First-principles data

bilayer of GaSe-type GaInS2 (S-In-Ga-S from the bottom) on ZrS2 in AbC BaaB stacking, stacking listed bottom to top, anions in uppercase, layers strained to a common in-plane lattice constant / optB86b-vdW (remark: not checked against measurements) / energy relative to AbC AccA stacking 13.62 meV per unit cell / spacing of the atomic planes bounding the van der Waals gap 3.041 Å / potential step ΔV (upper minus lower vacuum) 346.5 mV / interlayer shear phonon frequency with the layers treated as rigid 13.5 cm-1 / out-of-plane rigid-layer mode frequency 32.8 cm-1
bilayer of GaSe-type GaInS2 (S-In-Ga-S from the bottom) on HfSe2 midway between AbC AccA and AbC BaaB stacking, stacking listed bottom to top, anions in uppercase, layers strained to a common in-plane lattice constant / optB86b-vdW (remark: not checked against measurements; sensitive to the choice of valence shells) / energy relative to AbC AccA stacking 20.10 meV per unit cell / spacing of the atomic planes bounding the van der Waals gap 3.153 Å
bilayer of GaSe-type Ga2SeTe (Te-Ga-Ga-Se from the bottom) on ZrSe2 in AbC BaaB stacking, stacking listed bottom to top, anions in uppercase, layers strained to a common in-plane lattice constant / rev-vdW-DF2 (remark: not checked against measurements; rough, as the gap is nearly or fully closed; sensitive to the choice of valence shells) / energy relative to AbC AccA stacking 23.61 meV per unit cell / spacing of the atomic planes bounding the van der Waals gap 3.309 Å
antiparallel bilayer of GaSe-type AlSe on ZrS2 midway between AbC AccA and AbC BaaB stacking, stacking listed bottom to top, anions in uppercase, layers strained to a common in-plane lattice constant / rev-vdW-DF2 (remark: not checked against measurements; sensitive to the choice of valence shells) / energy relative to AbC AccA stacking 19.68 meV per unit cell / spacing of the atomic planes bounding the van der Waals gap 3.207 Å
a bilayer of GaSe-type Ga2SeTe (Te-Ga-Ga-Se from the bottom) on SnSe2 in AbC BaaB stacking, sites lettered from the bottom, anions in capitals, strained to a common lattice / HSE06-D3(BJ) on r²SCAN+rVV10 geometries (remark: not checked against measurements; sensitive to the layer spacing, which this method didn't relax) / energy relative to AbC AccA stacking 22.41 meV per unit cell
antiparallel bilayer of GaSe-type AlSe on SnS2 with its upper layer shifted 1/6 of the cell's long diagonal from AbC CbbC stacking, site letters ordered from the bottom, upper-case letters for anions, strained to a shared in-plane lattice, AbC AccA configuration at 1/3 / r²SCAN+rVV10 (remark: not checked against measurements) / energy relative to AbC AccA stacking 43.06 meV per unit cell / spacing of the atomic planes bounding the van der Waals gap 3.580 Å / potential step ΔV (upper minus lower vacuum) 43.4 mV
antiparallel bilayer of GaSe-type AlSe on HfSe2 in AbC CbbC stacking, stacking listed bottom to top, anions in uppercase, layers strained to a common in-plane lattice constant / optB86b-vdW (remark: not checked against measurements; sensitive to the choice of valence shells) / energy relative to AbC AccA stacking 73.40 meV per unit cell / spacing of the atomic planes bounding the van der Waals gap 3.729 Å